* C5GeSi4 (P3m1): DFT-PBEsol minimum optical phonon frequency ω_min at the Γ point (imaginary modes negative) 133.7 cm^-1
* Fe7Pt4Ni3 (Pm): EAM (force field) minimum optical phonon frequency ω_min at the Γ point (imaginary modes negative) 73.24 cm^-1
* Cd3Hg2S3Se2 (R3m), -1% isotropic strain within the (0001) plane: PET-MAD-S 1.6+D3(BJ) (machine-learned potential) minimum optical phonon frequency ω_min at the Γ point (imaginary modes negative) 16.78 cm^-1
* CuAu-ordered Ga2SbAs (P-4m2): optB88-vdW minimum optical phonon frequency ω_min at the Γ point (imaginary modes negative) 73.00 cm^-1
* Al3N6Sc2Y (Amm2): PET-OMAD-S+D3(BJ) (machine-learned potential) minimum optical phonon frequency ω_min at the Γ point (imaginary modes negative) -189.8 cm^-1
* F5Mo2N5Sn2 (Pm): PET-MAD-S 1.6 (machine-learned potential) minimum optical phonon frequency ω_min at the Γ point (imaginary modes negative) -585.4 cm^-1
* HSi (P-3m1), -3% biaxial strain parallel to (0001), zero out-of-plane strain: DFT (LDA) minimum optical phonon frequency ω_min at the Γ point (imaginary modes negative) 402.6 cm^-1
* L10 CuNi (P4/mmm), +3% uniaxial strain along [100], other dimensions held: DFT-PBEsol minimum optical phonon frequency ω_min at the Γ point (imaginary modes negative) 191.8 cm^-1
* BP2Sb (P3m1): PET-OMat-S (machine-learned potential) minimum optical phonon frequency ω_min at the Γ point (imaginary modes negative) 76.61 cm^-1
* ZrTiN2 (P4/mmm), +1% uniaxial strain along [001]: optB88-vdW minimum optical phonon frequency ω_min at the Γ point (imaginary modes negative) 215.5 cm^-1
* BCGaO, nanosheet: SevenNet-l3i5 (machine-learned potential) minimum optical phonon frequency ω_min at the Γ point (imaginary modes negative) 64.97 cm^-1
* CdZnTe2 (Pmc21): PET-MAD-S 1.6 (machine-learned potential) minimum optical phonon frequency ω_min at the Γ point (imaginary modes negative) 29.72 cm^-1
* Li2SrTa2O7 (I4/mmm), +2.4% biaxial strain in the (001) plane: DFT-PBE minimum optical phonon frequency ω_min at the Γ point (imaginary modes negative) -105.0 cm^-1
* Al3As2P (P3m1): PET-OMat-S (machine-learned potential) minimum optical phonon frequency ω_min at the Γ point (imaginary modes negative) 65.62 cm^-1
* Cs2AuCoF6 (Fm-3m): PET-OMat-S (machine-learned potential) minimum optical phonon frequency ω_min at the Γ point (imaginary modes negative) -141.6 cm^-1
* titanium trialuminide (P4/mmm): PET-OMat-S (machine-learned potential) minimum optical phonon frequency ω_min at the Γ point (imaginary modes negative) 79.37 cm^-1
* SrNbO3 (Pm-3m), on the lattice of SrTiO3: DFT (r2SCAN) minimum optical phonon frequency ω_min at the Γ point (imaginary modes negative) 139.9 cm^-1
* AlB4Ta (Pmmm): MACE-MPA-0 (machine-learned potential) minimum optical phonon frequency ω_min at the Γ point (imaginary modes negative) 161.1 cm^-1
* F6LaSc (P2/m): DFT-PBE minimum optical phonon frequency ω_min at the Γ point (imaginary modes negative) -221.4 cm^-1, direction-averaged optical dielectric constant 2.640
* AuNi2 (Immm): DFT-PBEsol minimum optical phonon frequency ω_min at the Γ point (imaginary modes negative) 138.0 cm^-1
* La2AuZn (P4/mmm): PET-OMat-S (machine-learned potential) minimum optical phonon frequency ω_min at the Γ point (imaginary modes negative) 57.61 cm^-1
* LiNbO3-type lithium tantalate, +0.75% [11-20] uniaxial strain: PET-MAD-S 1.6+D3(BJ) (machine-learned potential) minimum optical phonon frequency ω_min at the Γ point (imaginary modes negative) 144.7 cm^-1
* Cd6S3SeTe2 (P3m1): Stillinger-Weber (force field) minimum optical phonon frequency ω_min at the Γ point (imaginary modes negative) 33.60 cm^-1
* GeP2Se4 (I-4m2): MACE-MPA-0 (machine-learned potential) minimum optical phonon frequency ω_min at the Γ point (imaginary modes negative) -236.7 cm^-1